Computed values

At the r2SCAN+rVV10 level, a top Al atom (originally bonded to 5 F) carrying 3 acac (the surface has 3 F fewer) on α-phase AlF$_3$(11$\bar{2}$0) (1.39 nm² cell) (remark: a state may be metastable) shows a Bader charge of the Al atom of 2.65 e, a total Bader charge of the ligands of -2.53 e, an outward displacement of the Al atom of 0.29 Å, a length of the Al atom's shortest bond to the surface of 1.83 Å and a number of the Al atom's remaining bonds to the surface of 3. According to r2SCAN+rVV10, a top Al atom (originally bonded to 3 O) carrying 3 Cl and 2 PMe3 (the surface has 3 H on its O atoms) on clean α-Al$_2$O$_3$(0001) (1.37 nm² cell) (remark: a state may be metastable) has a Bader charge of the Al atom of 2.38 e, a total Bader charge of the ligands of -2.37 e, an outward displacement of the Al atom of 3.56 Å and a number of the Al atom's remaining bonds to the surface of 0.0. At the HSE06 level, Al on N's site in a stack of monoclinic HfO2(001) between TiN(111) electrodes (in the electrode's outer plane at interface 1, at a site bonded to 6 Ti, 6.3×10¹³ per cm²) (remark: one site in one model; the defect moves or rebonds away from this site) shows a Bader charge of the Al atom of 0.62 e.